DFT results

| Crystal | Space group | Case | Theory | Remark | E_f [eV/atom] |
|---|---|---|---|---|---|
| ordered Sn0.0625Ge0.875Si0.0625 | P3m1 | - | LDA | - | 0.03 |
| Sc3IrZn2 | I4/mmm | 56% unlike-species pairs, I4/mmm ordering | r²SCAN | - | -0.69 |
| BaSrH2Br4 | P1 | 58% unlike-species pairs, P1 ordering | PET-OMat-S (machine-learned potential) | - | -1.73 |
| Au3Ag6Sn2Bi | P3m1 | - | r²SCAN+rVV10 | - | 0.06 |
| C16H48Ge4Tl2P2 | P-1 | - | r²SCAN+D3(BJ) | doubtful: the cell isn't fully relaxed | -0.14 |
| CaLaCuS3 | Cmcm | - | MACE-MPA-0 (machine-learned potential) | - | -1.66 |
| KSnH | P21/m | - | vdW-DF | - | -0.31 |
| TaMoRu3Co3 | P-4m2 | - | r²SCAN | - | -0.02 |
| Zn4MnSe4Te | I-4 | - | LDA | - | -0.47 |
| SrZn5 | F-43m | - | GGA-PBEsol | - | -0.04 |
| CaS2 | Pna21 | - | r²SCAN | doubtful: it includes the strain energy of another functional's geometry | -1.55 |
| HgZnTe2 | P63mc | - | WC | - | -0.26 |